Crystal	System	Theory	Remark	Result
bilayer of GaSe-type Ga2SeTe (Se-Ga-Ga-Te from the bottom) in AbbA AbbA stacking	sites lettered from the bottom, anions in capitals	LDA	not checked against measurements	E_rel (reference: AbbA BccB stacking) 74.27 meV per unit cell; distance from the top atomic plane of the lower layer to the bottom atomic plane of the upper layer 3.990 Å; potential step ΔV (upper minus lower vacuum) 632.3 mV
AbbA AbbA-stacked parallel bilayer GaS	at +2% biaxial strain, sites lettered from the bottom, anions in capitals	HSE06-D3(BJ) on r2SCAN+rVV10 geometries	not checked against measurements; sensitive to the layer spacing, which this method didn't relax	E_rel (reference: AbbA BccB stacking) 96.08 meV per unit cell
bilayer of GaSe-type In2SeTe (Se-In-In-Te from the bottom) midway between AbbA BccB and AbbA CaaC stacking	sites lettered from the bottom, anions in capitals	optB86b-vdW	not checked against measurements; sensitive to the choice of valence shells	E_rel (reference: AbbA BccB stacking) 25.74 meV per unit cell; distance from the top atomic plane of the lower layer to the bottom atomic plane of the upper layer 3.263 Å